Computed values

compound & space group & system & functional & remark & result & observed \\
\hline
wurtzite ZnS & P6$_{3}$mc & (21$\bar{3}$0) surface plane, ZnS-terminated, with ZnS beneath, from the bulk band edges & HSE06 & - & ionization potential 6.75 eV & ZnS (phase not stated): ionisation energy 7.6 eV \\
orthorhombic Cs$_{2}$RbInP$_{2}$ & Ibam & Ba-for-Rb substitution, growth conditions giving the lowest defect formation energy & r²SCAN+rVV10 with HSE06 band edges & - & formation energy with Fermi level at valence band top (charge +1) -0.45 eV; formation energy with Fermi level at valence band top (charge 0) 1.09 eV & - \\
monoclinic Rb$_{2}$NaAl$_{6}$F$_{21}$ & C2 & H at an interstitial site & r²SCAN with HSE06 band edges & By its imaginary polar vibration the perfect crystal would distort at 0 K, and these numbers are for the undistorted form & zero phonon line (hole capture at charge 0) 6.85 eV; relaxation energy (hole capture at charge 0) 6.02 eV & - \\
tetragonal SrRu$_{2}$P$_{2}$ & I4/mmm & dilute Ga impurity & r²SCAN & it replaces P & heat of solution at saturation -0.17 eV; change of volume 2.7 Å³ per solute atom & - \\
anti-bixbyite Mg$_{3}$P$_{2}$ & - & H at an interstitial site & r²SCAN with HSE06 band edges & - & transition level above valence band (+1/-1) 1.44 eV; transition level below conduction band (+1/-1) 0.80 eV & - \\
monoclinic La$_{3}$SbO$_{3}$ & C2/m & (100) surface plane, O-terminated, with La$_{2}$Sb beneath & r²SCAN & - & filled surface states above valence top 0.33 eV; tensile surface stress averaged over directions 0.9 N/m & - \\
Cu$_{2}$Zn$_{0.5}$Fe$_{0.5}$SiS$_{4}$ & Pmn2$_{1}$ & statistically disordered mixed crystal & r²SCAN & - & formation energy -0.62 eV/atom & - \\
cristobalite-type BAsO4 & I-4 & (112) surface, ending in O over 2 O, from the bulk band edges & r²SCAN & - & ionization potential 10.20 eV & - \\
tetragonal MgHgCd$_{2}$Se$_{4}$ & I$\bar{4}$2m & In-for-Cd substitution & r²SCAN+rVV10 with HSE06 band edges & - & transition level above valence band (+1/0) 1.59 eV; transition level below conduction band (+1/0) 0.01 eV & - \\
Cd2Ge2AsP3 & C2 & (100) surface, ending in half a plane of AsP over CdGe, from the bulk band edges & HSE06 & - & ionization potential 5.54 eV & - \\
TiGe2O6 & C2/c & Al on Ge's site & r²SCAN with HSE06 band edges & - & zero phonon line (electron capture at charge 0) 3.50 eV; relaxation energy (electron capture at charge 0) 1.42 eV; mean phonon energy (electron capture at charge 0) 58 meV; lower bound on the Huang Rhys factor (electron capture at charge 0) 24.5; classical barrier to nonradiative capture (electron capture at charge 0) 0.77 eV; emission peak if radiative (electron capture at charge 0) 2.09 eV & - \\
NiAs-type BaO & P63/mmc & Y on Ba's site & HSE06 & further charges may be stable & transition level above valence band (+1/0) 3.79 eV; transition level below conduction band (+1/0) 0.02 eV & - \\
monoclinic Dy$_{2}$O$_{3}$ & - & Nd-for-Dy substitution, 4i site at (0.14, 0, 0.49), under the growth conditions most favorable for the defect & r²SCAN with HSE06 band edges & further charges may be stable & formation energy with Fermi level at valence band top (charge +2) -0.20 eV; formation energy with Fermi level at valence band top (charge +1) -0.63 eV; formation energy with Fermi level at valence band top (charge 0) 0.03 eV & - \\
MgCd3Se4 & P-43m & Li on Mg's site & r²SCAN+rVV10 with HSE06 band edges & further charges may be stable & emission width at 300 K (electron capture at charge 0) 0.41 eV & - \\
dolomite-type BaTi(BO3)2 & R-3 & O vacancy & r²SCAN with HSE06 band edges & further charges may be stable; The perfect crystal gains by a distortion that a defect or a carrier set off in another calculation, so it is probably unstable at 0 K, and these numbers are for the undistorted form & zero phonon line (hole capture at charge +1) 3.05 eV; relaxation energy (hole capture at charge +1) 1.12 eV; mean phonon energy (hole capture at charge +1) 97 meV; classical barrier to nonradiative capture (hole capture at charge +1) 0.82 eV; emission peak if radiative (hole capture at charge +1) 1.92 eV; emission width at 300 K (hole capture at charge +1) 0.79 eV & - \\
Zr2ON2 & P1 & interstitial H, in the growth that favours it most & r²SCAN with HSE06 band edges & - & formation energy with Fermi level at valence band top (charge +1) -0.90 eV; formation energy with Fermi level at valence band top (charge -1) 3.11 eV & - \\
rhombohedral Au$_{3}$SbS$_{3}$ & R3c & Au vacancy & HSE06 & - & transition level above valence band (0/-1) 0.30 eV; transition level below conduction band (0/-1) 1.71 eV & - \\
rhombohedral Cr$_{3}$N$_{2}$ & R$\bar{3}$c & (10$\bar{1}$0) surface plane, terminated by a half-occupied layer of Cr$_{3}$N$_{2}$, with Cr$_{3}$N$_{2}$ beneath & r²SCAN & - & surface energy 1.85 J/m2 & - \\
kesterite AgCuZnSnSe$_{4}$ & - & Pr-for-Ag substitution, growth conditions giving the lowest defect formation energy & r²SCAN+rVV10 with HSE06 band edges & further charges may be stable & formation energy with Fermi level at valence band top (charge +2) 1.71 eV; formation energy with Fermi level at valence band top (charge +1) 2.25 eV; formation energy with Fermi level at valence band top (charge 0) 2.81 eV & - \\
BiSiSe3 & R-3 & (10-17) surface, ending in Se over Se (out of SiSe), Si (out of SiSe), BiSe and Se, from the bulk band edges & r²SCAN+rVV10 & - & ionization potential 5.31 eV & - \\
monoclinic La$_{3}$ONS$_{2}$ & C2/m & O vacancy & HSE06 & further charges may be stable & transition level above valence band (+2/+1) 2.01 eV; transition level below conduction band (+2/+1) 0.92 eV & - \\
Gd2Si2O7 & P21/c & (001) surface, ending in O over O and GdO2 & r²SCAN & - & outer atoms move out from slab middle (O) -0.01 Å & - \\
zinc-blende SiGe & F-43m & C on Si's site next to P on Ge's site, an ordered alloy & HSE06 & C_Si–P_Ge(-1) can rearrange into a lower defect; C_Si(0) can rearrange into a lower defect & binding energy (positive if they attract) (C_Si(0) + P_Ge(+1) + 2 e⁻ → C_Si–P_Ge(-1)) 0.16 eV & - \\
tetragonal MgCdSi$_{2}$As$_{4}$ & I$\bar{4}$ & As vacancy & r²SCAN with HSE06 band edges & - & transition level above valence band (+3/+2) 0.03 eV; transition level below conduction band (+3/+2) 1.86 eV; transition level above valence band (+2/+1) 0.06 eV; transition level below conduction band (+2/+1) 1.82 eV; transition level above valence band (+1/0) 0.65 eV; transition level below conduction band (+1/0) 1.23 eV & - \\
monoclinic TiSnSe$_{4}$ & C2/m & - & r²SCAN+rVV10 & - & exfoliation energy 18.0 meV/Å²; exfoliation energy 73 meV/atom; layer states at Fermi level 0.21 per eV per atom; layer band overlap 0.49 eV; layer work function 6.00 eV & - \\
CsCl-type RuAl & - & dilute Hf impurity & r²SCAN & it replaces Al; with a chemical potential of -1.42 eV for the replaced atom & heat of solution from its element -1.75 eV & - \\
WZ InP & - & S-for-P substitution & HSE06 & - & transition level above valence band (+1/0) 1.48 eV; transition level below conduction band (+1/0) 0.00 eV & InP (F-43m): defect level below the conduction band 7 meV (for S, donor) \\
lithium niobate-type MgTiO$_{3}$ & - & Co-for-Mg substitution & r²SCAN with HSE06 band edges & further charges may be stable & unpaired electrons (charge +3) 2; unpaired electrons (charge +2) 1; unpaired electrons (charge +1) 0.00; unpaired electrons (charge 0) 3; unpaired electrons (charge -1) 2 & - \\
MgO & Fm-3m & Sc on Mg's site & r²SCAN & - & transition level above valence band (+1/0) 5.56 eV & - \\
bixbyite In$_{2}$O$_{3}$ & Ia$\bar{3}$ & complex of a N-for-O substitution and a Mg-for-In substitution & PBE0 & the host may rearrange around Mg_In–N_O(+4) & metastable transition level above valence band (+4/+3) 1.38 eV & - \\
tetragonal LaAg$_{8}$Al$_{4}$ & I4/mmm & (100) surface plane, terminated by a half-occupied layer of Ag, with LaAg$_{4}$ beneath & r²SCAN & - & work function 3.70 eV & - \\
rhombohedral Sr$_{3}$MgPtO$_{6}$ & R$\bar{3}$c & Mg vacancy, growth conditions giving the lowest defect formation energy & r²SCAN with HSE06 band edges & - & formation energy with Fermi level in mid gap -0.08 eV & - \\